Simulation summary

amorphous phase of Hf2Si2O5N2, reaction Si-O + HBr → Si-Br + H-O of one molecule with one Si-O bond, at one 1.6 Å bond picked for a low transition state and for a low product, with the attacked Si bonded to 3 O and 1 N, and the leaving O to 1 Si and 1 Hf at an angle of 137° to the bond, before the molecule comes; r2SCAN+rVV10 (remark: a learned potential made the glass); net Bader charge of the silicon atom under attack: 3.18 e; leaving O Bader charge: -1.48 e
hydrogenated amorphous silicon carbide (SiC:H) with 42% H (modelled as Si40C44H60), reaction Si-C + HCl → Si-Cl + H-C of one molecule with one Si-C bond, at one 1.88 Å bond picked for a low transition state, with the attacked Si bonded to 3 C and 1 Si, and the leaving C to 2 H and 2 Si at angles of 111°, 111° and 112° to the bond, before the molecule comes; r2SCAN+rVV10 (remark: the glass is a bond-switching model); net Bader charge of the silicon atom under attack: 2.12 e; leaving C Bader charge: -1.38 e
organosilicate glass (SiCOH) with CH2 as a quarter of its bridges (modelled as Si32C16O48H32), reaction Si-C + H2S → Si-SH + H-C of one molecule with one Si-C bond, at one 1.84 Å bond picked as typical, with the attacked Si bonded to 3 O and 1 C, and the leaving C to 2 H and 2 Si at angles of 110°, 110° and 110° to the bond, with the molecule beside it, before it reacts; r2SCAN+rVV10 (remark: the glass is a bond-switching model); net Bader charge of the silicon atom under attack: 3.15 e; leaving C Bader charge: -1.41 e; Bader charge q of the S from the incoming molecule: 0.04 e; Bader charge of the transferred hydrogen: 0.00 e
amorphous silicon oxycarbide with 9% C and no H (modelled as Si42C10O64), reaction Si-O + HBr → Si-Br + H-O of one molecule with one Si-O bond, at one 1.65 Å bond picked for a low transition state, with the attacked Si bonded to 3 O and 1 C, and the leaving O to 2 Si at an angle of 92° to the bond, in the product; r2SCAN+rVV10 (remark: the glass is a bond-switching model); net Bader charge of the silicon atom under attack: 2.97 e; leaving O Bader charge: -1.46 e; Bader charge q of the Br from the incoming molecule: -0.65 e; Bader charge of the transferred hydrogen: 0.66 e
amorphous SiO2 of ordinary density, built by bond switching, reaction Si-O + HCl → Si-Cl + H-O of one molecule with one Si-O bond, at one 1.63 Å bond picked for a low product, with the attacked Si bonded to 4 O, and the leaving O to 2 Si at an angle of 130° to the bond, before the molecule comes; r2SCAN+rVV10 (remark: the glass is a bond-switching model); net Bader charge of the silicon atom under attack: 3.26 e; leaving O Bader charge: -1.64 e